Calculated properties

Ca-La-Pd-Ga compound CaLaPd4Ga2, (11-20)-oriented film, ca. 9 Å thick by v2-sregTM -> work function Φ 3.7 eV
ordered Ba0.5Sr0.5, (001)-oriented film, about 10 Å thick, with lanthanum in place of the outermost barium by DFT-PBEsol -> work function Φ 2.7 eV
titanium gallium nitride (Ti3Ga2N) (#213), (001) surface plane, 5.1 Å thick film by r2SCAN+rVV10 -> work function Φ 3.7 eV
tungsten molybdenum germanide (WMo2Ge6) (#71), (010) surface plane, 4.1 Å thick film by hybrid DFT (HSE06) -> work function Φ 4.5 eV